Computed values

Calculations on the reaction O-H* + Si(nBu)(OH)3 → O-Si(nBu)(OH)2* + H2O (Si(nBu)(OH)3 = butyltrihydroxysilane) on OH-terminated amorphous SiO₂ (4.1 OH nm⁻²) (1.45 nm² cell, gas at 10 Pa) with transition-state theory on rev-vdW-DF2//r2SCAN+rVV10 (remark: not checked against measurements; one patch of a glass that a learned potential made; the slab has a lower form; with estimated vibrations) yield a Arrhenius activation energy of desorption of the gaseous product (250 °C) of 0.48 eV and a log10 of the rate constant of desorption of the gaseous product in s⁻¹ (250 °C) of 9.8.
Calculations on the reaction Ru(EtCp)2 → C14H17Ru* + H* (by C-H scission; Ru(EtCp)2 = bis(ethylcyclopentadienyl)ruthenium) at a full inhibitor layer of bis(dimethylamino)dimethylsilane (bound by SiMe2(NMe2)2 + H* → SiC4H12N* + C2H7N; 2.0 per nm²) on a-MoO₃ with 4.1 OH/nm² (Mo native oxide model) (1.46 nm² cell, gas at 10 Pa) with transition-state theory on r2SCAN+rVV10 (remark: not checked against measurements; a structure isn't fully relaxed; from a constrained structure, not a true saddle; one patch of a glass that a learned potential made; the product can fall back, so it assumes a further step that takes 1 s; with estimated vibrations) yield a log10 of the net rate per site in s⁻¹, ignoring competing reactions (150 °C) of -14.7, a log10 of the net rate per site in s⁻¹, ignoring competing reactions (250 °C) of -12.2 and a log10 of the net rate per site in s⁻¹, ignoring competing reactions (350 °C) of -12.1.
Calculations on the reaction O-H* + RuCp2 → O-Ru(C5H5)* + CpH (RuCp2 = bis(cyclopentadienyl)ruthenium) on (1̄11) facet of monoclinic HfO₂ bearing 2.3 terminal and 2.3 bridging hydroxyl (OH) groups per square nanometer (1.31 nm² cell) with HSE06-D3(BJ)//r2SCAN+rVV10 (remark: r2SCAN+rVV10 missed its lab check on barriers; the reference surface relaxed to a lower form) yield an activation barrier (from the adsorbed state) of 2.11 eV and a transition-state energy (relative to the separated reactants) of 1.15 eV.
With r2SCAN+rVV10, we obtain for the reaction Al(iBu)3 → C12H26Al* + H* (by C-H scission; Al(iBu)3 = triisobutylaluminium) at a full inhibitor layer of butanethiol (bound by BuSH → C4H9S* + ½ H2; 6.1 per nm²), less one molecule per cell, on bare (110) face of tungsten (1.48 nm² cell) (remark: an unconfirmed saddle; the reference layer relaxed to a lower form) a reacting C-H distance at the transition state of 1.61 Å, a reacting H-W distance at the transition state of 1.83 Å and a reacting C-W distance at the transition state of 2.47 Å.
With transition-state theory on optB88-vdW//r2SCAN+rVV10, we obtain for the reaction [C4H9S]* + HfCl4 → Cl* + [C4H9S]HfCl3 at a full inhibitor layer of butanethiol (bound by BuSH → C4H9S* + ½ H2; 5.6 per nm²) on bare (110) face of copper (1.08 nm² cell, gas at 10 Pa) (remark: not checked against measurements; from a constrained structure, not a true saddle; the top may be a constrained point on the way into the layer; with estimated vibrations) a log10 of the net rate per site in s⁻¹, ignoring competing reactions (150 °C) of -19.2, a log10 of the net rate per site in s⁻¹, ignoring competing reactions (250 °C) of -15.7 and a log10 of the net rate per site in s⁻¹, ignoring competing reactions (350 °C) of -13.2.
With rev-vdW-DF2//r2SCAN+rVV10, we obtain for the reaction O-H* + Hf(MeCp)2Me(OMe) → O-Hf(MeCp)2Me* + MeOH (Hf(MeCp)2Me(OMe) = methoxo(methyl)bis(methylcyclopentadienyl)hafnium) on amorphous Si2N2O with 1.7 NH2, 3.4 OH and 3.4 NH per nm² (1.18 nm² cell) (remark: not checked against measurements; its edge-sharing tetrahedra may be unusually reactive; one patch of a glass that a learned potential made; the slab has a lower form) a reaction energy (from the separated reactants to the adsorbed products) of -0.55 eV, a reaction energy (from the separated reactants to the separated products) of -0.51 eV and a desorption energy of the gaseous product of 0.04 eV.
Calculations on the reaction Ru(tmm)(CO)3 → Ru(tmm)(CO)2* + CO* (Ru(tmm)(CO)3 = tricarbonyl(trimethylenemethane)ruthenium) at a full inhibitor layer of butylsilane (bound by SiH3(nBu) → SiC4H10* + H2; 6.3 per nm²), less one molecule per cell, on bare (0001) face of ruthenium (1.57 nm² cell, gas at 10 Pa) with transition-state theory on r2SCAN+rVV10 (remark: not checked against measurements; a higher saddle may lie on the way; a spectator ligand has slipped on or left its metal; from a constrained structure, not a true saddle; other bonds change too; the inhibitors move aside, over an unknown barrier; the product can fall back, so it assumes a further step that takes 1 s; the reference layer relaxed to a lower form; with estimated vibrations) yield a log10 of the net rate per site in s⁻¹, ignoring competing reactions (150 °C) of -36.9, a log10 of the net rate per site in s⁻¹, ignoring competing reactions (250 °C) of -32.6 and a log10 of the net rate per site in s⁻¹, ignoring competing reactions (350 °C) of -29.6.
Calculations on the reaction Mo(C6H6)* + H2 → Mo(H2)* + C6H6 on amorphous WO3 with 4.1 OH per nm² (a model of tungsten's native oxide), carrying the product of Mo(C6H6)2 → Mo(C6H6)* + C6H6 (1.46 nm² cell) with rev-vdW-DF2//r2SCAN+rVV10 (remark: not checked against measurements; a lower path may exist; one patch of a glass that a learned potential made; the precursor's own reaction is doubtful; the products lie above the transition state; the reference surface relaxed to a lower form) yield a transition-state energy (relative to the separated reactants) of 0.51 eV.
Calculations on the reaction Si(nPr)(OMe)3 → Si(nPr)(OMe)2* + OMe* (Si(nPr)(OMe)3 = trimethoxy(propyl)silane) on native cobalt oxide, modelled as wurtzite CoO(0001) with 5.7 bridging OH/nm² (1.40 nm² cell, gas at 10 Pa) with transition-state theory on r2SCAN+rVV10 (remark: this method missed its lab check on sticking probabilities; a higher saddle may lie on the way; a lower path may exist; includes a rearrangement of the surface; the product can fall back, so it assumes a further step that takes 1 s; with estimated vibrations) yield a log10 of the net rate per site in s⁻¹, ignoring competing reactions (150 °C) of 4.0, a log10 of the net rate per site in s⁻¹, ignoring competing reactions (250 °C) of 1.9, a log10 of the net rate per site in s⁻¹, ignoring competing reactions (350 °C) of -1.3 and a log10 of the net rate per site in s⁻¹, ignoring competing reactions (450 °C) of -3.6.
Calculations on the reaction Si-H* + MoOCl4 → Si-Cl* + MoHOCl3 on dimerized Si(100)-(2×1) surface saturated with one H atom per dimer atom (1.18 nm² cell, gas at 10 Pa) with transition-state theory on rev-vdW-DF2//r2SCAN+rVV10 (remark: this method missed its lab check on sticking probabilities; an electron probably moves on adsorption) yield a log10 of the net rate per site in s⁻¹, ignoring competing reactions (150 °C) of -2.1, a log10 of the net rate per site in s⁻¹, ignoring competing reactions (250 °C) of -1.8, a log10 of the net rate per site in s⁻¹, ignoring competing reactions (350 °C) of -1.6 and a log10 of the net rate per site in s⁻¹, ignoring competing reactions (450 °C) of -1.4.
Calculations on the reaction Mo(CO)6 → Mo(CO)5* + CO* at a full inhibitor layer of butyltrihydroxysilane (bound by Si(nBu)(OH)3 → SiC4H11O3* + ½ H2; 5.6 per nm²), less one molecule per cell, on bare TiN(100) surface (1.78 nm² cell, gas at 10 Pa) with transition-state theory on optB88-vdW//r2SCAN+rVV10 (remark: not checked against measurements; a surface atom is drawn up, over an unknown barrier; from a constrained structure, not a true saddle; its electronic state is in doubt; with estimated vibrations) yield a log10 of the rate constant of the reaction from the adsorbed state in s⁻¹ (250 °C) of -50.5.
With transition-state theory on r2SCAN+rVV10, we obtain for bis(ethylcyclopentadienyl)ruthenium adsorbed on a full inhibitor layer of pinacolborane (bound by HBpin + H* → BC6H12O2* + H2; 1.7 per nm²) on NH₂/NH-terminated amorphous Si₃N₄ (4.3 NH₂/nm², 4.3 NH/nm²) (1.16 nm² cell) (remark: not checked against measurements; one patch of a glass that a learned potential made; the slab has a lower form; with estimated vibrations) a Arrhenius activation energy of molecular desorption (250 °C) of 0.63 eV, a log10 of the prefactor of molecular desorption in s⁻¹ (250 °C) of 18.2, a log10 of the rate constant of molecular desorption in s⁻¹ (150 °C) of 10.7 and a log10 of the rate constant of molecular desorption in s⁻¹ (250 °C) of 12.2.
With optB88-vdW//r2SCAN+rVV10, we obtain for the reaction Mo(cht)(CO)3 → Mo(cht)(CO)2* + CO* (Mo(cht)(CO)3 = tricarbonyl(cycloheptatriene)molybdenum) on bare Co(0001) (0.84 nm² cell) (remark: not checked against measurements) a reaction energy (from the separated reactants to the adsorbed products, with the surface annealed) of -3.20 eV.
With ωB97M-V//r2SCAN+rVV10, we obtain for the reaction O-H* + Ru(dmbd)(CO)3 → O-Ru(CO)3(dmbd·H)* (Ru(dmbd)(CO)3 = tricarbonyl(2,3-dimethylbutadiene)ruthenium) on 4H-SiC(0001) surface with one OH group bonded to each topmost Si (0.98 nm² cell) (remark: not checked against measurements; on the hexagonally stacked one of this polytype's two terraces) a reaction energy (from the separated reactants to the adsorbed products) of 0.66 eV.
Calculations on AlCl3 adsorbed on a full inhibitor layer of aniline (bound by aniline → C6H6N* + ½ H2; 2.6 per nm²) on bare Mo(110) (1.54 nm² cell) with r2SCAN+rVV10 yield a shortest distance from the molecule's Al to an inhibitor's N of 1.95 Å, a height of the precursor's Al above the undisturbed layer's top heavy atom of 2.0 Å and a net Bader charge of the adsorbed molecule of -0.02 e.
With transition-state theory on r2SCAN+rVV10, we obtain for the reaction Hf(NMe2)4 → C8H23HfN4* + H* (by C-H scission; Hf(NMe2)4 = tetrakis(dimethylamido)hafnium) at a full inhibitor layer of (dimethylamino)trimethylsilane (bound by SiMe3(NMe2) → SiC5H14N* + ½ H2; 2.0 per nm²) on bare (111) face of rhodium (0.99 nm² cell, gas at 10 Pa) (remark: not checked against measurements; r2SCAN+rVV10's magnetism here may be an artefact; with estimated vibrations) a Arrhenius activation energy of the reaction from the adsorbed state (250 °C) of 0.62 eV, a log10 of the prefactor of the reaction from the adsorbed state in s⁻¹ (250 °C) of 8.5, a log10 of the rate constant of the reaction from the adsorbed state in s⁻¹ (250 °C) of 2.5, a log10 of the reverse rate constant in s⁻¹ (250 °C) of 8.5 and a log10 of the reaction probability per collision (250 °C) of -7.9.